Simulation summary

At the DFT-PBEsol level, the band of the skeletal bend at N bonded to two C and Hf (mixed with the skeletal bend at Hf bonded to three N and Si; the higher in wavenumber of 2 such; 2 modes per cell) at the reacting site after the step Si-H* + Hf(NEtMe)4 → Si-Hf(NEtMe)3* + HNEtMe on H-terminated Si(100)-(2×1) (one H per dimer atom) (1.2 nm² cell) (remark: not checked against measurements; the product may have lower forms) shows an IR intensity per cell with the field normal to the surface of 7.2 km/mol.
According to DFT-PBEsol, the band of the N-C stretch of CH2 bonded to C and N (mixed with the N-C stretch of CH3 bonded to N; skeletal bend at Hf bonded to five N; 2 modes per cell) at the reacting site after the step N-H* + Hf(NEtMe)4 → N-Hf(NEtMe)3* + HNEtMe on low-cristobalite SiO2(101) (NH2 coverage: 4.9 nm⁻²) (1.6 nm² cell) (remark: not checked against measurements; one of several forms of this termination; the product may have lower forms; rough, from few k-points) has an IR band intensity per simulation cell (sum over both field directions parallel to the surface) of 51 km/mol.